| Formula | Space group | System | Method | Volume [Å³/atom] |
|---|---|---|---|---|
| V3Mo3Au2 | R32 | - | r²SCAN | 15.2 |
| trigonal BaLaZn2In2 | P-3m1, no. 164 | - | r²SCAN | 28.7 |
| rhombohedral GaSb3Se4Te2 | R3m, no. 160 | biaxially strained by -0.8% in the (0001) plane | BEEF-vdW | 30.0 |
| Ag2Al2S3Te | C2 | - | GGA-PBEsol | 22.7 |